First-principles data

[PBEsol] rock-salt ZrC (Fm-3m): mean density of states in a window of roughly ±0.4 eV centred on EF = 0.165 states/eV per atom
[PBE+D3(BJ)] GaSe (P-6m2), sheet, 3 layers: mean distance to the closest neighbouring atom = 2.468 angstrom, thickness between the outermost atoms = 20.71 angstrom, average spacing between adjacent layers = 7.940 angstrom
[LDA] WTaSe2Te2 (P3m1), Bi_Se center (next to 3 W), sublattice concentration 1/8 (remark: doubtful: it includes the strain energy of another functional's geometry): substitution energy = 2.1 eV
[WC] CdZnO2 (P3m1), Mg_Zn center, 11.1% Mg doping: calculated energy gap between occupied and unoccupied states = 0.016 eV
[PBE] InAlGa2P4 (Cm): mean separation ⟨d⟩ between gallium and its 4 closest neighbors = 2.404 angstrom, mean separation ⟨d⟩ between aluminum and its 4 closest neighbors = 2.403 angstrom
[PBEsol] wurtzite CdSe (P63mc), I substituting for Se, 25% I: calculated energy gap between occupied and unoccupied states = 0.000 eV
[LDA] ZrTiSn2 (Pmn2_1), As_Sn center (10-fold site), sublattice concentration 1/16: mean density of states in a window of roughly ±0.4 eV centred on EF = 0.580 states/eV per atom
[r2SCAN] Hf2CO (R-3m), (10-10)-oriented surface, 4.7 Å thick layer: work function Φ = 3.8 eV
[PBE] In3Al2As4Sb (Cm), (010) surface, 8.5 Å film (remark: doubtful: it includes the strain energy of another functional's geometry): γ_surf = 0.5 J/m²
[r2SCAN+D3(BJ)] In4Ga2Se3S3 (Cm): electron effective mass = 0.25 m_0
[r2SCAN+D3(BJ)] Ga3Al2P2As3 (Imm2), (1 0 0)-oriented surface, 8.0 Å thick layer: valence band maximum below the vacuum level = 5.6 eV
[r2SCAN] Si2CGe (I-42d), (1 1 0)-oriented surface, 7.0 Å thick layer: mean distance to the closest neighbouring atom = 1.978 angstrom, film thickness (nucleus to nucleus) = 6.118 angstrom, separation of the closest pair of atoms = 1.793 angstrom
[PET-OMat-S (machine-learned potential)] PbF2 (Fm-3m), (1 1 1)-oriented surface, 13.6 Å thick layer: γ_surf = 0.2 J/m²
[RPBE] IrNiSi2 (Pmm2), (1 1 0)-oriented surface, 6.7 Å thick layer (remark: doubtful: it includes the strain energy of another functional's geometry): γ_surf = 1.1 J/m²
[revPBE] β-Si3N4 (P63/m), O substituting for N (site 2 of 2), 4.17% O (remark: doubtful: the moment doesn't fit the electron count, so bands are partly filled on this k-mesh): total magnetic moment per cell = 0.745 μ_B, highest spin moment of any atom = 0.049 μ_B
[PBE] Sc4AlGaN6 (Cm): electron effective mass = 0.52 m_0
[r2SCAN] LaIr3B2 (P6/mmm), V_La^× center, 36-atom supercell, elemental reference states: E_form = 3.0 eV
[PBE] MnIrB4 (Pmm2): a-axis length = 2.854 angstrom, cell parameter along the b axis = 4.601 angstrom, c-axis length = 3.944 angstrom, ρ_calc = 9.311 g/cm^3, mean distance to the closest neighbouring atom = 1.901 angstrom, separation of the closest pair of atoms = 1.735 angstrom
[RPBE] TiCrC2 (R-3m), (11-20)-oriented surface, 8.8 Å thick layer (remark: doubtful): mean density of states in a window of roughly ±0.2 eV centred on EF = 0.444 states/eV per atom
[PET-MAD-S 1.6 (machine-learned potential)] bcc In, (0 0 1)-oriented surface, 7.4 Å thick layer: γ_surf = 0.4 J/m²; vs measured: In (I4/mmm): mean surface energy = 0.63 J/m² (generally measured just below melting point)
[PBEsol] CaCdBiF (P4/nmm), Te_Bi center, sublattice concentration 1/8: mean density of states in a window of roughly ±0.4 eV centred on EF = 0.143 states/eV per atom
[PBE] MoCrSiGe (P21): spin polarization near the Fermi level = 18.60 %, highest spin moment of any atom = 1.430 μ_B
[PBEsol] ScInN2 (R-3m), (11-20)-oriented surface, 8.1 Å thick layer: γ_surf = 2.2 J/m²
[PBEsol] Na3Ag2Cl5 (Immm), V_Ag^× center, cell size N_atoms = 30 (remark: doubtful): total magnetic moment per cell = 0.995 μ_B